Simulation summary

formula, symmetry, case, functional, remark, result
gaseous Al(NH2), -, name: amidoaluminium, G0W0@ωB97X-D3(BJ)//ωB97X-D3(BJ), not checked against measurements, "binding energy of the occupied level numbered 2 from the HOMO, degenerate sets counted once 9.9 eV; binding energy of the occupied level numbered 3 from the HOMO, degenerate sets counted once 14.7 eV; binding energy of the occupied level numbered 4 from the HOMO, degenerate sets counted once 16.2 eV; binding energy of the occupied level numbered 5 from the HOMO, degenerate sets counted once 26.0 eV"
Ta(CH3OH)(CH3O)4N adsorbed on the nitrogen-terminated (10-11) face of epsilon-phase TaN, -, -, optB88-vdW//rev-vdW-DF2, "the same calculation in rev-vdW-DF2 missed its lab check; some starts fell apart, so it may be short-lived", "formation energy with Ta(s), CH4(g), H2O(g), NH3(g) and H2(g) as reference species -3.40 eV"
tungsten monocarbide, #187, "Re diffusion by exchange with a vacancy, W sublattice, paired with V_W, rich limits at the elemental references or the onset of spontaneous vacancy formation, other compounds not considered", r2SCAN, this method missed its lab check; diffusion in real samples may be far faster, Q with thermal equilibrium vacancies (W-rich limit) 10.57 eV; Q with thermal equilibrium vacancies (C-rich limit) 10.11 eV
rutile titanium(IV) oxide, #136, "Ni_Ti, charge +2, spin 1, about Cs symmetry, nucleus: O with 1 Ni at 1.87 Å and 2 Ti at 1.93 to 2.10 Å, 2.6 Å from the atom with the most spin", HSE06, "a lower, rearranged state exists; the ground state is unsure", Fermi contact hyperfine coupling a_iso of ¹⁷O -6.22 MHz; anisotropic part b of the ¹⁷O hyperfine interaction (A∥ = a_iso + 2b) 2.99 MHz; CQ(¹⁷O) -7.87 MHz; quadrupole asymmetry parameter 0.35; N↑ − N↓ in the atom's Voronoi cell 0.059 electrons; l = 0 projected spin population in the atom's PAW sphere 0.002 electrons
formation of one gas-phase Bi2Br6 molecule from 2 formula units of solid BiBr3, -, "layered crystal, C2/m, 2 formula units in the primitive cell", r2SCAN-D4//rev-vdW-DF2, the same calculation in rev-vdW-DF2 missed its lab check on differences between like compounds, vibrationless sublimation energy Δ_subE at 0 K 199.4 kJ/mol; sublimation enthalpy ΔH_sub at 298 K 194.6 kJ/mol
"Ni at the Cu/SiO2 coincidence phase boundary, (111) plane of Cu against the O-terminated (0001) plane of α-quartz SiO2", -, "lowest-energy site, one solute atom per 0.66 nm², 4:1 surface unit cell match, twist angle 0°, SiO2 strain 2.8% and 2.8%", r2SCAN, "an idealized interface, with no sites tried inside the SiO2", smallest Ni-Cu spacing around the Ni solute 2.41 Å; Bader charge of the nickel solute -0.06 e; magnetic moment of the Ni solute (Hirshfeld) 0.00 Bohr magnetons; nickel solute atomic volume from Voronoi analysis 11.1 Å3
a shorted capacitor of polar (Pca21) ZrO2 (001) between Mo(110) electrodes, -, "8 cation planes thick, bcc Mo strained to fit the film, abrupt single-domain model, polarization counted from cubic fluorite, with 1 O removed for each outermost cation at its top interface, polarized away from the top interface", PBEsol on r2SCAN+rVV10 geometries, not checked against measurements, "ΔΦBn (top interface, vs. stoichiometric interface) -0.19 eV"
RhSi, Pnma, C migration by the interstitial mechanism, r2SCAN+rVV10 on rescaled r2SCAN geometries, not checked against measurements, classical migration barrier in the [100] direction (no zero-point correction) 1.24 eV; activation energy for migration parallel to [100] including r2SCAN zero-point energy 1.20 eV
the reaction CH3CH2I* → C2H5* + I* on Ru(0001) precovered with 1.3 dmbd per nm², -, "1.59 nm² cell, dmbd: 2,3-dimethylbutadiene", rev-vdW-DF2, this method missed its lab check on clean surfaces' barriers; further bonds break past the saddle, "forward activation barrier from the adsorbed reactant 0.16 eV; Ea,rev (from separately adsorbed products) 1.66 eV"
reaction Ni(dmap)2* + H* → Ni(dmap)* + Hdmap* on Ni/Si-terminated NiSi(010) (axes b < a < c), -, "Hdmap: 1-dimethylamino-2-propanol, dmap: 1-dimethylamino-2-propoxide", optB88-vdW//rev-vdW-DF2, this method puts whole depositions too far uphill, "reaction energy relative to isolated adsorbed species, without coadsorbate interactions -0.67 eV"
activated complex through which WH(O)2Cl and SiH4 exchange ligands in the gas phase to form WH2(O)2 and SiH3Cl, -, on the singlet potential energy surface, ωB97X-D3(BJ), -, imaginary frequency ν‡ (absolute value) 332 1/cm; r(W–Si) for the extra bond linking the two reactants 3.11 Å; W-Si Mayer bond order (extra bond between the reactants) 0.19; net charge of the first reactant fragment from Hirshfeld population analysis -0.09 e
gallium monophosphide, -, Rh_Ga, HSE06, -, emission FWHM at room temperature for hole capture in charge state -1 0.27 eV
InAl3P4 (indium aluminum phosphide), #215, "Co_In, alloy with ordered site occupancies", r2SCAN with HSE06 band edges, this method missed its lab check, maximum stable charge state 1 e; lowest stable net charge -1 e
hydroxylated α-Al2O3(0001) with a bridging OH density of 15.3 nm⁻², -, "band of the bend of CH bonded to two C and Ru (mixed with the C-C stretch of CH bonded to two C and Ru; the highest in wavenumber of 5 such; 2 modes per cell) at the reacting site after the step O-H* + RuCp2 → O-Ru(C5H5)* + CpH, cell area 1.4 nm²", rev-vdW-DF2, such values missed their lab check in r2SCAN+rVV10; the product may have lower forms, intensity-weighted ⟨ν̃_harm⟩ 1373 1/cm
reaction Co(iPr-amd)2(g) → Co(s) + 3/2 HiPr-amd(g) + 1/2 CH3CH(CH3)NCCH2(g) + 1/2 CH3CN(g) + 1/4 C2H4(g), -, "HiPr-amd: N,N'-diisopropylacetamidine, iPr-amd: N,N'-diisopropylacetamidinate", r2SCAN+rVV10//rev-vdW-DF2, "this method missed its lab check, putting depositions too far uphill", "reaction energy (electronic) 0.85 eV; ΔG_rxn (200 °C, each gas at 1 bar) -0.85 eV; ΔG_rxn (300 °C, each gas at 1 bar) -1.18 eV; ΔG_rxn (400 °C, each gas at 1 bar) -1.51 eV"
a single O adatom on bare TiC(100), -, -, r2SCAN+rVV10, this method missed its lab check on barriers, hopping barrier along the easiest diffusion direction 1.448 eV